Compound  System  Theory  Remark  Result
amorphous SiO2 with 4.1 OH/nm²  reaction O-H* + MoO2Cl2 → O-MoO2Cl* + HCl at a full inhibitor layer of (dimethylamino)dimethyl(3,3,3-trifluoropropyl)silane (bound by SiMe2(C2H4CF3)(NMe2) + H* → SiC5H10F3* + C2H7N; 2.1 per nm²), 1.45 nm² of surface per supercell  r2SCAN+rVV10  not checked against measurements; one patch of a glass that a learned potential made; the slab has a lower form  reaction energy with the products still adsorbed, referenced to the separated reactants 0.15 eV; reaction energy from the separated reactants to the separated products 0.49 eV
bare amorphous HfO2 surface  HfCl4 adsorbed on a full inhibitor layer of aniline (bound by aniline → C6H6N* + H*; 1.7 per nm²), 1.19 nm² slab cell, gas phase at 10 Pa  transition-state theory on r2SCAN+rVV10  not checked against measurements; one patch of a glass that a learned potential made; with estimated vibrations  log10(equilibrium coverage) of the molecularly adsorbed species at 250 °C, as a fraction of sites and with reactions neglected 0.0
clean TiN(100) surface  reaction [C11H19O2]* + Ru(EtCp)2 → EtCp* + [C11H19O2]Ru(EtCp)* (Ru(EtCp)2 = bis(ethylcyclopentadienyl)ruthenium) at a full inhibitor layer of 2,2,6,6-tetramethyl-3,5-heptanedione (enol) (bound by Hthd → C11H19O2* + ½ H2; 1.7 per nm²), less one molecule per cell,, 1.78 nm² slab cell, gas phase at 10 Pa  transition-state theory on r2SCAN+rVV10  not checked against measurements; from a constrained structure, not a true saddle; its electronic state is in doubt; with estimated vibrations  log10 of the attempt frequency for reaction from the adsorbed state in s⁻¹ at 250 °C 13.1; log10(k/s⁻¹) from the adsorbed state at 250 °C -39.3
bare Ru(0001)  RuO4 adsorbed on a full inhibitor layer of octylphosphonic acid (bound by OctPO3H2 → PC8H18O3* + ½ H2; 5.7 per nm²), 1.57 nm² cell  optB88-vdW//r2SCAN+rVV10  not checked against measurements; includes a rearrangement of the surface  energy of molecular adsorption, with negative values meaning bound -0.96 eV
bare W(110) surface  reaction Al(iBu)3 → Al(iBu)2* + iBu* (Al(iBu)3 = triisobutylaluminium) at a full inhibitor layer of butanethiol (bound by BuSH → C4H9S* + ½ H2; 6.1 per nm²), 1.48 nm² slab cell, gas phase at 10 Pa  transition-state theory on rev-vdW-DF2//r2SCAN+rVV10  not checked against measurements; from a constrained structure, not a true saddle; with estimated vibrations  log10(k/s⁻¹) from the adsorbed state at 250 °C -99.2
amorphous MoO3 with 4.1 × 10¹⁴ OH/cm² (model of Mo native oxide)  reaction O-H* + MoO2Cl2 → O-MoO2Cl* + HCl at a full inhibitor layer of acetic acid (bound by AcOH + OH* → C2H3O2* + H2O; 4.1 per nm²), less one molecule per cell,, 1.46 nm² of surface per supercell  HSE06-D3(BJ)//r2SCAN+rVV10  not checked against measurements; a structure isn't fully relaxed; one patch of a glass that a learned potential made; the reference layer relaxed to a lower form  reaction energy from the separated reactants to the separated products -0.27 eV
bare Cu(111)  bis(ethylcyclopentadienyl)ruthenium adsorbed on a full inhibitor layer of (dimethylamino)dimethyl(octyl)silane (bound by SiMe2(nOct)(NMe2) → SiC12H28N* + ½ H2; 1.3 per nm²), 1.48 nm² cell  rev-vdW-DF2//r2SCAN+rVV10  not checked against measurements  energy of molecular adsorption, with negative values meaning bound -0.68 eV
bare Co(0001) surface  reaction MoCl5 → MoCl4* + Cl* at a full inhibitor layer of ethanol (bound by EtOH → C2H5O* + ½ H2; 5.4 per nm²), 1.47 nm² of surface per supercell  rev-vdW-DF2//r2SCAN+rVV10  not checked against measurements; a product has no bond to the surface, and might desorb  reaction energy with the products still adsorbed, referenced to the separated reactants -1.36 eV
bare cubic TaN(100), distorted versus amorphous HfO2 with 6.7 OH per nm²  initial uptake of tetrakis(dimethylamido)hafnium with no inhibitor, precursor partial pressure 10 Pa  transition-state theory on rev-vdW-DF2//r2SCAN+rVV10 (no better than guessing on published processes)  this method missed its lab check on sticking probabilities; first steps on ideal surfaces, not a film's selectivity; one patch of a glass that a learned potential made; this approach missed its lab check on selectivity; uptake on TaN(100) may be too high  log₁₀ of the uptake selectivity ratio, TaN(100) over HfO2, at 150 °C 0.0; log₁₀ of the uptake selectivity ratio, TaN(100) over HfO2, at 250 °C 0.0; log₁₀ of the uptake selectivity ratio, TaN(100) over HfO2, at 350 °C 0.2
O-Mo(C6H6)(C6H6·H)*-decorated amorphous Ta2O5 (4.7 OH per nm²), made by O-H* + Mo(C6H6)2 → O-Mo(C6H6)(C6H6·H)*  reaction Mo(C6H6)(C6H6·H)* + H2 → Mo(C6H6·H)(H2)* + C6H6 (with the co-reactant's H-H bond parted), 1.27 nm² slab cell, gas phase at 10 Pa  transition-state theory on rev-vdW-DF2//r2SCAN+rVV10  not checked against measurements; a lower path may exist; from a constrained structure, not a true saddle; one patch of a glass that a learned potential made; the slab has a lower form; with estimated vibrations  common logarithm of the net per-site reaction rate in s⁻¹ at 150 °C, competition from other reactions ignored -8.9; common logarithm of the net per-site reaction rate in s⁻¹ at 250 °C, competition from other reactions ignored -6.4; common logarithm of the net per-site reaction rate in s⁻¹ at 350 °C, competition from other reactions ignored -4.8; common logarithm of the net per-site reaction rate in s⁻¹ at 450 °C, competition from other reactions ignored -3.5
bare c-TaN(100) (distorted)  reaction Ta(NMe2)5 → Ta(NMe2)4* + NMe2* (Ta(NMe2)5 = pentakis(dimethylamido)tantalum) at a full inhibitor layer of acetic acid (bound by AcOH → C2H3O2* + ½ H2; 5.2 per nm²), less one molecule per cell,, 1.54 nm² slab cell, gas phase at 10 Pa  transition-state theory on rev-vdW-DF2//r2SCAN+rVV10  not checked against measurements; a product has no bond to the surface, and might desorb; from a constrained structure, not a true saddle; its electronic state is in doubt; the ideal slab's distortion is peculiar to this cell; with estimated vibrations  decadic logarithm of the reverse reaction rate constant, k in s⁻¹, at 250 °C -1.9
a-WO3 (4.1 OH nm⁻²), modelling the native oxide of tungsten, bearing the surface product of O-H* + MoO2Br2 → O-MoO2Br* + HBr  H2 adsorbed, 1.46 nm² of surface per supercell  ωB97M-V//r2SCAN+rVV10  not checked against measurements; one patch of a glass that a learned potential made  energy of molecular adsorption, with negative values meaning bound -0.12 eV
clean CoSi2(111) terminated by a Si-Co-Si trilayer  reaction MoO2Cl2 → MoO2Cl* + Cl* at a full inhibitor layer of aniline (bound by aniline → C6H6N* + H*; 3.6 per nm²), 1.10 nm² of surface per supercell  rev-vdW-DF2//r2SCAN+rVV10  not checked against measurements; from a constrained structure, not a true saddle; the inhibitors move aside, over an unknown barrier; the top may be a constrained point on the way into the layer  apparent activation energy relative to the separated reactants 0.34 eV; ΔETS = ETS(with inhibitor) − ETS(without inhibitor), best site on each surface 2.89 eV
clean TiSi2(001) with the C54 structure  reaction Hf(NMe2)4 → Hf(NMe2)3* + NMe2* (Hf(NMe2)4 = tetrakis(dimethylamido)hafnium) at a full inhibitor layer of ethanol (bound by EtOH → C2H5O* + H*; 5.1 per nm²), 1.57 nm² of surface per supercell  r2SCAN+rVV10  not checked against measurements; from a constrained structure, not a true saddle; the inhibitors move aside, over an unknown barrier; the slab has a lower form  apparent activation energy relative to the separated reactants 1.94 eV; barrier height measured from the adsorbed state 2.56 eV; ΔETS = ETS(with inhibitor) − ETS(without inhibitor), best site on each surface 4.76 eV
bare Mo(110) surface  reaction C3H8N* + H2 → NMe3 + H* at a full inhibitor layer of trimethylamine (bound by NMe3 → C3H8N* + ½ H2; 3.3 per nm²), 1.54 nm² of surface per supercell  r2SCAN+rVV10  this method missed its lab check on layers' densities and losses; the saddle may be that of another motion  barrier height measured from the adsorbed state 0.22 eV; apparent activation energy relative to the separated reactants 0.11 eV; highest barrier measured from an on-path minimum 1.65 eV
bare Pt(111)  reaction Hf(NMe2)4 → C8H23HfN4* + H* (by C-H scission; Hf(NMe2)4 = tetrakis(dimethylamido)hafnium) at a full inhibitor layer of butanal (bound by butanal → C4H7O* + ½ H2; 5.4 per nm²), less one molecule per cell,, 1.67 nm² cell, gas at 10 Pa  transition-state theory on optB88-vdW//r2SCAN+rVV10  not checked against measurements; a product has no bond to the surface, and might desorb; assumes that the H is carried off; the reference layer relaxed to a lower form; with estimated vibrations  common logarithm of the net per-site reaction rate in s⁻¹ at 150 °C, competition from other reactions ignored -6.4; common logarithm of the net per-site reaction rate in s⁻¹ at 250 °C, competition from other reactions ignored -6.3; common logarithm of the net per-site reaction rate in s⁻¹ at 350 °C, competition from other reactions ignored -6.3